First-principles data

[r²SCAN] orthorhombic LaPdGa2Si (space group Imm2): nearest neighbours (Ga–Si) = 2.48 Å, nearest neighbours (Pd–Si) = 2.49 Å, nearest neighbours (La–Ga) = 3.24 Å
[r²SCAN] YbCd4O(BO3)3 (space group Cm): nearest neighbours (B–O) = 1.37 Å, nearest neighbours (Yb–O) = 2.19 Å, nearest neighbours (Cd–O) = 2.28 Å